Calculated properties

ZnC2O4·2H2O (space group C2/c) by r2SCAN+rVV10 -> dν/dP of the highest-wavenumber mode -13.5 cm-1/GPa, −∂ln ν/∂ln V for the topmost phonon mode -0.09, elastic bulk modulus 23 GPa
Ba3Sr4O7 (space group Immm), electrons by r2SCAN+SOC -> thermoelectric power (TEP) at 300 K with doping of 1e+18 per cubic centimetre -520 μV/K, thermoelectric power (TEP) at 300 K with doping of 1e+19 per cubic centimetre -323 μV/K, thermoelectric power (TEP) at 300 K with doping of 1e+20 per cubic centimetre -136 μV/K, thermoelectric power (TEP) at 300 K with doping of 1e+21 per cubic centimetre -37 μV/K
cubic Y4Ga6Al7 (space group Im-3m) by r2SCAN -> resistivity ρ at 300 K 26.0 μΩ-cm
monoclinic ordered Zr0.5Ti0.5S3 (space group Pm), temperature: 300 K by r2SCAN+rVV10 -> lattice heat conductivity 6.8 W/mK, κL (isotopically pure) 6.8 W/mK, phonon thermal conductivity for a grain size of 100 nm 4.6 W/mK, lattice thermal diffusivity 3.7 mm²/s, CV 1.84 MJ/(m³ K), heat-capacity-weighted anharmonic phonon linewidth as a percentage of frequency 2.7
In2SeS (space group P3m1), electrons by r2SCAN+SOC (remark: The undoped crystal's own electrons and holes change the coefficient by 10 μV/K or more up to 10¹⁸ per cm³ at 900 K, and the second set's often at heavier doping and lower temperature too. Those values hang on the gap, and on giving electrons and holes the same relaxation time. r2SCAN usually makes a gap too narrow. HSE06 gives these bands a gap of 1.04 eV) -> maximum PF/τ at 300 K 6.5 ×10¹⁰ W/(m K² s), maximum PF/τ at 600 K 22 ×10¹⁰ W/(m K² s), maximum PF/τ at 900 K 41 ×10¹⁰ W/(m K² s)
ZnSiO3 (space group Ibam), holes by r2SCAN+SOC (remark: The holes are so heavy that they may hop rather than move in bands, which the calculation assumes) -> maximum PF/τ at 300 K 9.4 ×10¹⁰ W/(m K² s), maximum PF/τ at 600 K 12 ×10¹⁰ W/(m K² s), maximum PF/τ at 900 K 14 ×10¹⁰ W/(m K² s)
orthorhombic Sr2Bi2O5 (space group Pnma), electrons in the conduction band by r2SCAN+SOC -> thermoelectric power (TEP) at 900 K with doping of 1e+18 per cubic centimetre -721 μV/K, thermoelectric power (TEP) at 900 K with doping of 1e+19 per cubic centimetre -523 μV/K, thermoelectric power (TEP) at 900 K with doping of 1e+20 per cubic centimetre -325 μV/K, thermoelectric power (TEP) at 900 K with doping of 1e+21 per cubic centimetre -134 μV/K
monoclinic AgScV2O7 (space group C2) by r2SCAN -> V–O nearest-neighbor distance 1.68 Å, Sc–O nearest-neighbor distance 2.08 Å, Ag–O nearest-neighbor distance 2.33 Å
monoclinic ordered Mg0.5Cd0.5S (space group Cm) by r2SCAN -> position of the strongest Raman peak 80 1/cm, area percentage of the strongest Raman peak 41, scattering efficiency per unit path length and solid angle of the strongest Raman peak 100 ×10⁻⁹ per cm per sr, Raman efficiency summed over all modes 250 ×10⁻⁹ per cm per sr, average electronic dielectric constant 4.51
tetragonal BiOS (space group I4/mmm) by HSE06+SOC -> intrinsic electron or hole concentration at 600 K 1.6e+16 cm⁻³, intrinsic electron or hole concentration at 900 K 5.5e+17 cm⁻³
orthorhombic potassium plumbate (K2PbO3) (space group Pnma), temperature: 300 K by r2SCAN -> κph ∥ a 2.4 W/mK, lattice thermal conductivity along the b axis 1.4 W/mK, κL along c 0.98 W/mK
monoclinic Gd2O3 (space group C2/m) by r2SCAN -> orientation-averaged linear CTE (100 K) 3.8 10⁻⁶/K, orientation-averaged linear CTE (200 K) 7.0 10⁻⁶/K, orientation-averaged linear CTE (300 K) 8.3 10⁻⁶/K, orientation-averaged linear CTE (400 K) 8.9 10⁻⁶/K, orientation-averaged linear CTE (500 K) 9.2 10⁻⁶/K, orientation-averaged linear CTE (700 K) 9.5 10⁻⁶/K; vs observed: linear thermal expansion coefficient = 10.5 10⁻⁶/K (monoclinic, mean)
tetragonal Zr2Pd2AlSb (space group I-42d) by r2SCAN+SOC (remark: The undoped crystal's own electrons and holes change the coefficient by 10 μV/K or more up to 10¹⁹ per cm³ at 600 K and up to 10²⁰ at 900 K, and the second set's often at heavier doping and lower temperature too. Those values, of which some even have their sign reversed, hang on the gap, and on giving electrons and holes the same relaxation time. HSE06 gives these bands a gap of 0.79 eV) -> undoped Seebeck coefficient α at 600 K (scattering rate ∝ DOS) -549 μV/K, undoped Seebeck coefficient α at 900 K (scattering rate ∝ DOS) -389 μV/K
tetragonal ZnGaAlTe4 (space group I-4) by r2SCAN+rVV10 -> average frequency weighted by the Zn partial VDOS 136 1/cm, average frequency weighted by the Ga partial VDOS 162 1/cm, average frequency weighted by the Al partial VDOS 283 1/cm, average frequency weighted by the Te partial VDOS 107 1/cm
orthorhombic ZnAlF5 (space group Immm), electrons in the conduction band by r2SCAN+SOC -> thermoelectric power (TEP) at 900 K with doping of 1e+18 per cubic centimetre -564 μV/K, thermoelectric power (TEP) at 900 K with doping of 1e+19 per cubic centimetre -367 μV/K, thermoelectric power (TEP) at 900 K with doping of 1e+20 per cubic centimetre -181 μV/K
monoclinic Sr2ZnSbP (space group P2_1/m), electrons in the conduction band by r2SCAN+SOC (remark: The undoped crystal's own electrons and holes change the coefficient by 10 μV/K or more up to 10¹⁸ per cm³ at 600 K and up to 10¹⁹ at 900 K, and the second set's often at heavier doping and lower temperature too. Those values, of which some even have their sign reversed, hang on the gap, and on giving electrons and holes the same relaxation time. r2SCAN usually makes a gap too narrow. HSE06 gives these bands a gap of 0.97 eV) -> thermoelectric power (TEP) at 300 K with doping of 1e+18 per cubic centimetre -564 μV/K, thermoelectric power (TEP) at 300 K with doping of 1e+19 per cubic centimetre -367 μV/K, thermoelectric power (TEP) at 300 K with doping of 1e+20 per cubic centimetre -180 μV/K, thermoelectric power (TEP) at 300 K with doping of 1e+21 per cubic centimetre -48 μV/K
marcasite-type ruthenium ditelluride by r2SCAN -> average frequency weighted by the Ru partial VDOS 192 1/cm, average frequency weighted by the Te partial VDOS 150 1/cm
monoclinic CuMgMn3O8 (space group Cm) by HSE06 -> ε∞ 5.16, n 2.27, linear birefringence 0.377, normal-incidence reflectance below the band gap 0.151, electronic polarisability 19.4 Å³ per formula unit
2H delafossite silver aluminate by r2SCAN -> specific heat cv at 298 K 0.436 kJ/(kg K)
cubic MgCr2Se4 (space group Fd-3m), temperature: 600 K by r2SCAN -> frequency at which the normalised accumulated lattice thermal conductivity reaches 50% 48 1/cm, frequency at which the normalised accumulated lattice thermal conductivity reaches 90% 105 1/cm
rhombohedral ZrNb(PO4)3 (space group R3c) by r2SCAN (remark: signs depend on the cell's orientation) -> ionic contribution to the Pockels coefficient r33 1.64 pm/V, ionic contribution to the Pockels coefficient r22 -0.41 pm/V, ionic contribution to the Pockels coefficient r13 -0.19 pm/V, ionic contribution to the Pockels coefficient r51 0.41 pm/V
tetragonal Ba3Bi2O6 (space group I4/mmm), holes by HSE06+SOC -> thermoelectric power (TEP) at 900 K with doping of 1e+18 per cubic centimetre 489 μV/K, thermoelectric power (TEP) at 900 K with doping of 1e+19 per cubic centimetre 330 μV/K, thermoelectric power (TEP) at 900 K with doping of 1e+20 per cubic centimetre 137 μV/K
SbO(AsO4) (space group P212121) by r2SCAN -> index of refraction for a-polarized light 1.803, nb 1.748, n (E ∥ c) 1.759
triclinic ZnIn2TeS3 (space group P1) by r2SCAN and r2SCAN+rVV10 -> maximum Pockels coefficient r_max 7.24 pm/V, largest EO figure of merit n³r 118 pm/V, maximum electro-optic figure of merit n³r/ε (ε along the field) 11.4 pm/V
cubic ordered In0.75Al0.25As (space group P-43m), temperature: 300 K by r2SCAN+rVV10 -> third- to second-order force ratio F3/F2 in percent at classical thermal displacements 17, percent of heat-carrying phonon scattering due to four-phonon processes 15, percentage of lattice thermal conductivity from wave-like tunnelling 1
cubic AgGaCr4Se8 (space group F-43m) by HSE06 -> ε∞ 9.70, n 3.12, linear birefringence 0.000, normal-incidence reflectance below the band gap 0.264, electronic polarisability 53.6 Å³ per formula unit
monoclinic ScGaAl2O6 (space group C2/c), electrons in the conduction band by HSE06+SOC -> maximum PF/τ at 300 K 2.6 ×10¹⁰ W/(m K² s), maximum PF/τ at 600 K 9.7 ×10¹⁰ W/(m K² s), maximum PF/τ at 900 K 18 ×10¹⁰ W/(m K² s)
orthorhombic Sm2SnS5 (space group Pbam) by r2SCAN -> formation energy from the elements -1.69 eV/atom
orthorhombic HgBeTe2 (space group Pna2_1) by r2SCAN (remark: signs depend on the cell's orientation) -> second-order NLO tensor element d33 -120 pm/V, second-order NLO tensor element d32 51.9 pm/V, second-order NLO tensor element d31 36.9 pm/V
orthorhombic YPd2Si (space group Pnma) by r2SCAN -> plasma frequency ωp 2.4 eV, vF,rms 0.34 ×10⁶ m/s, ω_log 14 meV, Allen–Dynes root-mean-square phonon frequency ω2 19 meV, λ⟨(ħω)²⟩ 120 meV², phonon energy ħω where cumulative λ(ω) reaches λ/2 13 meV
orthorhombic Mg2GeSe4 (space group Pnma), temperature: 600 K by r2SCAN -> lattice heat conductivity 1.4 W/mK, κL (isotopically pure) 1.5 W/mK, phonon thermal conductivity for a grain size of 100 nm 1.2 W/mK, lattice thermal diffusivity 0.85 mm²/s, CV 1.70 MJ/(m³ K), heat-capacity-weighted anharmonic phonon linewidth as a percentage of frequency 5.8
ZnMnTe2 (space group R3m), at 300 K by r2SCAN+rVV10 -> median mean free path of heat carriers 190 nm, median velocity of the phonons responsible for heat conduction 1.8 km/s, median lifetime of the phonons responsible for heat conduction 110 ps